r2SCAN+rVV10 run on HfSnTe₃ in No. 62 finished: Te 5p electron count per atom (filled states) = 4.4, occupied Te 5p band center relative to the valence band maximum = -2.63 eV